DFT results

[r²SCAN] GaMn2Zn (space group P4/mmm), Al at the Ga position (Al_Ga), on 1 of 8 sublattice sites: average DOS within approximately ±0.4 eV of the Fermi level = 0.551 states/eV per atom, spin polarisation in the vicinity of the Fermi level = -36.02 %, cell spin magnetic moment = 50.25 Bohr magnetons, largest local spin magnetic moment μ_spin = 3.371 Bohr magnetons